Calculated properties

[DFT (LDA)] (11-20) C5Ge surface in P3m1, 6.9-Å-thick slab (remark: doubtful: it includes the strain energy of another functional's geometry): surface energy = 1.8 J m-2
[DFT-PBE] Ge5STe4 in Cm, (010) surface, 6.2 Å film: electron affinity (EA) = 4.3 eV
[DFT-PBEsol] rhombohedral KNbO3 in R3m: calculated largest energy gap near the Fermi level = 2.143 eV, calculated E_gap (HOMO-LUMO) = 2.143 eV
[DFT-PBE] Ti2PdZn intermetallic in P4mm, In-on-Zn substitution (In_Zn), 1 in every 8 substituted: cell length a = 3.201 Å, lattice parameter c = 6.229 Å, mean dopant–neighbour distance over the 14 closest atoms = 2.961 Å, ΔV/V (per-atom volumes) = 1.546 %
[HSE06@PBE] WMoO6 in Pm, sheet, 2 layers: calculated minimum direct energy gap = 3.190 eV
[DFT (LDA)] (010) monoclinic ClKO3 surface in P21/m, 16.8-Å-thick slab: electron affinity (EA) = 1.9 eV
[HSE06@PBE] (100) AlGa2P2Sb surface in I-4m2, 8.1-Å-thick slab: calculated minimum direct energy gap = 1.461 eV
[DFT-PBEsol] ordered Cd0.5Zn0.5S in P3m1, Au-on-Cd substitution (Au_Cd) (site 1 of 2), 12.5% Au doping: cell length a = 3.910 Å, lattice parameter c = 13.10 Å, mean dopant–neighbour distance over the 4 closest atoms = 2.438 Å, ΔV/V (per-atom volumes) = -1.066 %